clean (0001) surface of ruthenium, surface Ru atom (bonded to 9 Ru, and to N of the adsorbate; 0.1 Å above the adsorbate-free surface's top heavy atom) beside intact adsorbed tBuNH2, 0.99 nm⁻² coverage by PBEsol ΔSCF on r²SCAN+rVV10 geometries (remark: its lab check passed, but had no case like this) → Ru 3d5/2 XPS peak position on a Fermi-referenced binding-energy scale calibrated with one measured line 279.84 eV, Ru 3d5/2 binding energy shift relative to the substrate peak -0.15 eV
clean (110)-oriented RuAl surface, surface Ru atom (bonded to 6 Al and 4 Ru, and to N of the adsorbate; 0.1 Å above the adsorbate-free surface's top heavy atom) beside intact adsorbed pyridine, 1.00 nm⁻² coverage by RPBE ΔSCF on r²SCAN+rVV10 geometries (remark: its lab check passed, but had no case like this; its calibration, in a metal, may not carry over) → Ru 3d5/2 XPS peak position on a Fermi-referenced binding-energy scale calibrated with one measured line 278.91 eV
clean (110) surface of molybdenum, Ru atom (bonded to 7 C, and to 4 Mo of the surface) of intact adsorbed (2,4-dimethylpentadienyl)(ethylcyclopentadienyl)ruthenium, 0.89 nm⁻² coverage by PBEsol ΔSCF on r²SCAN+rVV10 geometries (remark: its lab check passed, but had no case like this; partly dissociated, with a bond stretched by over 18%; its calibration, in a metal, may not carry over; less sure for a transition metal in a compound) → Ru 3d5/2 XPS peak position on a Fermi-referenced binding-energy scale calibrated with one measured line 279.74 eV
clean (-111) face of HfO₂ in the monoclinic phase, Ru atom (bonded to 10 C) of intact adsorbed Ru(EtCp)2, 0.76 nm⁻² coverage by HSE06 ΔSCF on r²SCAN+rVV10 geometries (remark: its lab check passed, but had no case like this; its calibration, in a metal, may not carry over; less sure for a transition metal in a compound) → Ru 3d5/2 binding energy (referenced to the vacuum level of the adsorbate-free surface, calibrated to one measured line) 285.62 eV
hydrogen-terminated 4H-SiC(0001) with a single Si–H bond on every outermost Si atom, Ru atom (in H3O4Ru; bonded to 4 O, and to 2 Si and C of the surface) of reacted RuO4 (split into ORu (on C and Si) and 3 × OH (with H from the slab, on Si)), 1.02 nm⁻² coverage by HSE06 ΔSCF on r²SCAN+rVV10 geometries (remark: its lab check passed, but had no case like this; its calibration, in a metal, may not carry over; other products may be lower; less sure for a transition metal in a compound) → Ru 3d5/2 binding energy (referenced to the vacuum level of the adsorbate-free surface, calibrated to one measured line) 285.91 eV
bare β-Si₃N₄ (0001) surface, Ru atom (bonded to H and 9 C, and to Si of the surface) of intact adsorbed RuCp2, 0.67 nm⁻² coverage by HSE06 ΔSCF on r²SCAN+rVV10 geometries (remark: its lab check passed, but had no case like this; the surface is metastable, as it has a lower form; partly dissociated, with a bond stretched by over 18%; its calibration, in a metal, may not carry over; less sure, as electrons probably drifted into a level that the hole pulls down; less sure for a transition metal in a compound) → Ru 3d5/2 binding energy (referenced to the vacuum level of the adsorbate-free surface, calibrated to one measured line) 287.52 eV